Calculated properties

DFT (PBEsol) gives Ca3AsPO8 (#160) (+2% uniaxial strain parallel to [11-20]) an average electron effective mass of 0.51 mₑ.